Computed values

crystal; symmetry; case; method; remark; result; measured
Ag2B2TeS3; C2; -; DFT (r2SCAN); -; atomic volume 18 Å^3/atom; -
LuSiB; P-6m2; (10-12) surface; DFT (r2SCAN); -; E_surf 1.8 J/m^2; -
BaPb15Se16; Im-3m; -; hybrid DFT (HSE06); -; calculated bandgap energy 0.8 eV; -
Ho3AlC3; Pmma; (210) surface; r²SCAN+D4; -; work function 2.9 eV; -
Zn4SeS3; I-42m; -; r²SCAN+rVV10; -; "ρ_calc 4.51 g/cm3; E_hull (compound itself excluded from the hull) 6 meV atom⁻¹; atomization energy per atom 3.25 eV atom⁻¹"; -
Y16CuZn7S32; P-43m; -; r²SCANh; -; calculated bandgap energy 0.5 eV; -
Li2SiS3; Cmc21; -; hybrid DFT (HSE06); -; "calculated minimum direct band gap 4.36 eV; ρ_calc 1.96 g/cm3; E_hull (compound itself excluded from the hull) 3 meV atom⁻¹"; density 1.97 g/cm³ (equilibrium orthorhombic, calculated from lattice parameters)
Hf6N5; C2/m; (131) slab; RPBE; -; DFT-RPBE CO adsorption energy -2.91 eV; -
Bi2TeO6; Cmce; (131) surface; r²SCAN+rVV10; "about 1.7 eV less on a face of like energy; the crystal distorts in a learned potential"; "CBM depth below vacuum (semi-local functional) 4.90 eV; ionization potential (semilocal DFT) 6.97 eV"; -
V2MoOs; Fm-3m; -; DFT (r2SCAN); -; magnetic moment per atom 0.0 μ_B/atom; -
BaCa2(CO3)2F2; Cmcm; species: H2O; DFT (r2SCAN); -; "energy released on H2O uptake 0.65 eV per molecule; gravimetric H2O uptake in the first step 0.00 %"; -
Na2Zn2W2O9; P-3c1; -; hybrid DFT (HSE06); -; E_f -2.0 eV atom⁻¹; -